{"formula": "ZnTlAsSe", "sg": "R3m", "xc": "DFT (r2SCAN)", "ρ [g/cm^3]": 6.539, "⟨dNN⟩ [Å]": 2.519, "length of lattice vector a [Å]": 4.251, "unit-cell parameter c [Å]": 20.63, "avg. NN distance at the Tl site (4 neighbors) [Å]": 2.659}
{"formula": "B1 cadmium(II) selenide", "case": "P = 0.5 GPa", "xc": "DFT-PBEsol", "bulk modulus [GPa]": 74, "experimental value": "CdSe (6-coordinate, Fm-3m): bulk modulus = 74 GPa (high-pressure phase)"}
{"formula": "Pt3Se8", "sg": "R-3", "xc": "SevenNet-0 (machine-learned potential)", "volume per atom [Å³/atom]": 21.1}
{"formula": "In2B2AsP3", "sg": "Pm", "xc": "DFT (r2SCAN)", "remark": "without LO-TO splitting", "highest phonon wavenumber at q = 0 (without LO–TO splitting) [cm⁻¹]": 693}
{"formula": "TiNbNi", "sg": "I4mm", "xc": "SevenNet-0 (machine-learned potential)", "volume per atom [Å³/atom]": 15.0}
{"formula": "TiSn", "sg": "Pnma", "xc": "PBEsol+DMFT", "calculated energy band gap [eV]": 0.00}
{"formula": "scheelite-type zirconium(IV) silicate", "case": "P = 10 GPa", "xc": "DFT-PBEsol", "lowest zone-centre optic mode frequency (negative when imaginary) [cm⁻¹]": 206.2, "one-third of the trace of the high-frequency dielectric tensor": 4.566, "directionally averaged long-wavelength refractive index": 2.137, "birefringence Δn (ne − no)": -0.007, "experimental value": "ZrSiO4 (phase not stated) at ambient pressure: electronic permittivity = 3.8 (from refractive index squared), refractive index = 1.96 (mean index); ZrSiO4 (zircon, I41/amd) at ambient pressure: size of the birefringence = 0.055 (at 589 nm)"}
{"formula": "LaPtSn", "sg": "P-6m2", "case": "biaxially strained by -1.2% in the (11-20) plane", "xc": "DFT-PBEsol", "N(E) within ~0.2 eV of EF [states/eV per atom]": 0.489, "mean Fermi velocity ⟨vF⟩ [10⁵ m/s]": 4.423, "ΔE vs. the undeformed cell [meV per atom]": 1.967, "half-trace of the in-plane stress tensor (compression negative) [GPa]": -1.145}
{"formula": "Ta2PdSi2", "sg": "Immm", "case": "at the lattice parameters of Zr2PdSi2", "xc": "mBEEF", "N(E) within ~0.2 eV of EF [states/eV per atom]": 0.313}
{"formula": "SrAuSi", "sg": "P63/mmc", "xc": "TM", "N(E) within ~0.2 eV of EF [states/eV per atom]": 0.707}
{"formula": "TlInSe2O6F2", "sg": "Pm", "xc": "HSEsol+SOC", "volume per atom [Å³/atom]": 15.1}
{"formula": "Ba2BiNbO6", "sg": "R-3", "case": "biaxially strained by +1% in the (0001) plane", "xc": "DFT (r2SCAN)", "lowest zone-centre optic mode frequency (negative when imaginary) [cm⁻¹]": -50.83, "one-third of the trace of the high-frequency dielectric tensor": 5.484, "directionally averaged long-wavelength refractive index": 2.342, "birefringence Δn (ne − no)": -0.026}
{"formula": "Ta4Nb4MnFe", "sg": "Cmmm", "case": "uniaxial ε_[010] = +2.4%, ε⊥ = 0", "xc": "DFT (r2SCAN)", "remark": "without LO-TO splitting", "highest phonon wavenumber at q = 0 (without LO–TO splitting) [cm⁻¹]": 254}
{"formula": "ZrTiPt", "sg": "P4/nmm", "xc": "DFT (r2SCAN)", "N(E) within ~0.2 eV of EF [states/eV per atom]": 0.578}
{"formula": "YCoGe", "sg": "P4/nmm", "xc": "r²SCAN+rVV10", "volume per atom [Å³/atom]": 17.8}
{"formula": "PtAl", "sg": "C2/m", "xc": "optB86b-vdW", "N(E) within ~0.2 eV of EF [states/eV per atom]": 0.191, "mean Fermi velocity ⟨vF⟩ [10⁵ m/s]": 7.618, "Drude plasma energy ħω_p averaged over directions [eV]": 4.877, "direction-averaged ρλ [10⁻¹⁶ Ω m²]": 18.45}